Calculated properties

With DFT (r2SCAN), we obtain for Sr$_{4}$Fe$_{6}$WO$_{16}$ in Fmm2 a magnetization M of 0.00 μB/atom.
Calculations on a sheet of Sb2S3 with DFT (LDA) yield a VBM depth below vacuum of 5.57 eV.
With DFT (PBEsol), we obtain for CaCdO$_{2}$ in Pmma (using the CaPbO$_{2}$ cell parameters) (remark: doubtful) an average DOS within approximately ±0.4 eV of the Fermi level of 0.026 states/eV per atom.
Calculations on YIn$_{2}$GaN$_{4}$ in Pmm2 with PET-OMat-S (machine-learned potential) (remark: without LO-TO splitting) yield a maximum zone-center phonon frequency (no LO-TO splitting) of 580 1/cm.
Calculations on BaSrZr2S6 in P-6m2 with DFT (r2SCAN) yield a theoretical minimum direct energy gap of 0.200 eV.
With DFT (PBE), we obtain for gadolinium orthoniobate in Cmmm a magnetization M of 1.17 μB/atom.
With PET-OMat-S (machine-learned potential), we obtain for ZrFe$_{6}$Si$_{6}$ in P6/mmm (remark: not the ground state) a lowest ω$_{opt}$(Γ) (< 0 if imaginary) of 134.4 1/cm.
With PBE+D3(BJ), we obtain for ZrSSe in P3m1 (remark: without LO-TO splitting) a maximum zone-center phonon frequency (no LO-TO splitting) of 309 1/cm.
Calculations on Cs$_{2}$Sn$_{2}$Br$_{3}$I$_{3}$ in Pmmm ((001) plane strained biaxially by -0.75%) with DFT (PBE) yield a longest Cs bond length in the first coordination shell of 4.498 Å and a lattice strain perpendicular to the (001) planes of 0.226 %.
Calculations on ordered AlAs$_{0.875}$P$_{0.125}$ in Pmm2 with DFT (PBEsol) (remark: doubtful) yield an electron effective mass of 0.30 m₀.
With MACE-MPA-0 (machine-learned potential), we obtain for Ga$_{2}$GeSiO$_{7}$ in Cm a lowest ω$_{opt}$(Γ) (< 0 if imaginary) of -34.48 1/cm.
With DFT (PBE), we obtain for Zr$_{2}$Au$_{2}$In in P4/mbm (using the Zr$_{2}$Ni$_{2}$In cell parameters) a theoretical band gap of 0.00 eV.